First-principles data

Q: What does r2SCAN meta-GGA give for Au8CuGe2 in C2/m?
A: The density of states within about 0.4 eV of the Fermi level is 0.288 states/eV per atom.

Task: estimate the r2SCAN meta-GGA result for a Ni_{Au} center (14-fold site) in Mg2Au3Ag3 in Immm (1 out of 12).
Answer: substitution energy 1.13 eV